DFT results

According to HSE06, CsRb2AlSb2 (space group Ibam) has a computed band-gap energy of 1.14 eV.

At the HSE06 level, Mn₃Cr₃W₂O₁₆ (space group P1) shows a computed band-gap energy of 1.92 eV.

According to HSE06, C₁₈H₁₄O₂ (space group P1̄) has a computed band-gap energy of 2.79 eV.

At the r2SCAN+rVV10 level, BaAgAs (space group P6₃/mmc) shows a computed band-gap energy of 0.39 eV.

According to HSE06, K₂NpSnS₄ (space group P2/m) has a computed band-gap energy of 1.28 eV.

According to HSE06, K₂NaIrF₆ (space group I4/m) has a computed band-gap energy of 4.62 eV.

According to r²SCAN, Ra₂InTaO₆ (space group Fm3̄m) has a computed band-gap energy of 4.58 eV.

According to HSE06, RbNa₂HgF₈ (space group P1̄) has a computed band-gap energy of 2.69 eV.

According to HSE06, K₂Mg(H₂P₂O₇)₂·2H₂O (space group P1̄) has a computed band-gap energy of 7.37 eV.

According to HSE06, C₁₀H₈Br₂Cl₂CuN₂ (space group P2₁/c) has a computed band-gap energy of 3.43 eV.

At the HSE06 level, K₂LaAcTe₄ (space group P2/m) shows a computed band-gap energy of 2.33 eV.

According to HSE06, cubic caesium tin bromide has a computed band-gap energy of 0.68 eV.

At the HSE06 level, Si(SO₄)₂ (space group C2/m) shows a computed band-gap energy of 7.39 eV.

According to HSE06, NaRu2(P2O7)2 (space group P-1) has a computed band-gap energy of 0.00 eV.

According to HSE06, BaNi₃FeO₈ (space group C2/m) has a computed band-gap energy of 2.06 eV.

According to HSE06, Ba₂SnS₄ (space group Pna2₁) has a computed band-gap energy of 3.51 eV.